DFT results

r2SCAN gives F_{i}–Sb_{Ge} in diamond-cubic Ge (using measured cell parameters, net charge 0) (remark: such values missed their lab check; one k-point can split like atoms by about 0.3 eV) an initial-state Ge 2p binding-energy shift from the perfect crystal (mean over 3 atoms 2.5 Å from the defect's centre) of 0.09 eV, an initial-state Ge 2p binding-energy shift from the perfect crystal (mean over 3 atoms 3.1 Å from the defect's centre) of -0.04 eV, an initial-state Ge 2p binding-energy shift from the perfect crystal (mean over 3 atoms 3.7 Å from the defect's centre) of -0.08 eV, an initial-state Ge 2p binding-energy shift from the perfect crystal (one atom 3.8 Å from the defect's centre) of 0.01 eV, an initial-state Ge 2p binding-energy shift from the perfect crystal (mean over 4 atoms 4.2 Å from the defect's centre) of 0.02 eV and an initial-state Ge 2p binding-energy shift from the perfect crystal (mean over 3 atoms 5.5 Å from the defect's centre) of -0.16 eV.